Computed values

| formula | symmetry | case | theory | remark | result | measured |
|---|---|---|---|---|---|---|
| TiMoN2 | C2/m, No. 12 | neutral V_N (next to 4 Mo and 2 Ti), 32-site supercell | PBEsol | - | density of states within about 0.4 eV of the Fermi level 0.414 states/eV per atom | - |
| fcc La (001) | Fm-3m, No. 225 | 10.3-Å-thick slab | PBEsol | - | work function 2.8 eV | La (P63/mmc): work function 3.3 eV (value at 0 K) |
| rhombohedral NiS | - | neutral V_S, nickel-rich, 30 atoms/cell | r2SCAN | doubtful: it includes the strain energy of another functional's geometry | formation energy 0.9 eV | - |
| Si6C4SnGe | P1, No. 1 | - | r2SCAN | doubtful: the cell and its end members may not have kept one structure | energy of mixing from Si3C2Ge and Si3C2Sn in the P21 structure 19.94 meV/atom | - |
| ZrSSe | P3m1 | sheet, 1 layer | vdW-DF-C09 | doubtful | ionization potential 5.7 eV | - |
| Ag6AsPS8 | Pm, No. 6 | - | PBEsol | - | density 4.949 g/cm³; mean distance to the nearest neighbour 2.265 Å; lattice constant a 6.505 Å; lattice constant b 7.640 Å; lattice constant c 6.815 Å; β of the conventional cell 90.01 ° | - |
| Si3C | Imm2 | neutral H interstitial, 40-atom cell | rev-vdW-DF2 | - | density of states within about 0.4 eV of the Fermi level 0.088 states/eV per atom | - |
| In2PSb | R3m, No. 160 | - | PBE | - | formation energy -0.1 eV/atom | - |
| InBiGaAlSb4 (100) | I-4, No. 82 | 6.4-Å-thick slab | HSE03 | - | ionization potential 5.0 eV | - |
| wurtzite MgO | - | neutral Cu_i, oxygen-rich, 48 atoms/cell | PBEsol | doubtful: it includes the strain energy of another functional's geometry | formation energy 5.1 eV | - |
| Na4TlCl4Br | R-3m, No. 166 | neutral Tl_Cl (next to 3 Na and 3 Tl), 30-site supercell | PBEsol | - | mean outward shift of the defect site's first shell of neighbours 0.474 Å; largest shift of a host atom 0.887 Å | - |
| orthorhombic perovskite LaScO3 (001) | - | 11.3-Å-thick slab | WC | doubtful: it includes the strain energy of another functional's geometry | surface energy 1.3 J/m2 | - |
| zinc-blende CdTe (110) | F-43m, No. 216 | 7.0-Å-thick slab | PBE | - | mean distance to the nearest neighbour 2.816 Å; distance between the film's outermost nuclei 5.038 Å; shortest distance between two atoms 2.802 Å | - |
| Hf2NbTi2C5 | R3m | - | PET-OMAD-S (machine-learned potential) | - | formation energy -0.9 eV/atom | - |
| Al6PAs2Sb3 | P3m1 | neutral Sb vacancy (site 2 of 3), 48-atom cell | PBE | doubtful: the moment doesn't fit the electron count, so bands are partly filled on this k-mesh | net spin moment of the cell 0.776 μB; largest spin moment on one atom 0.041 μB | - |
| alpha-Ga2O3 | R-3c | (0001) surface, 6.7 Å film | HSE06@PBE | - | calculated band gap 4.9 eV | bulk Ga2O3 (α, corundum, R-3c): band gap 5.1 eV |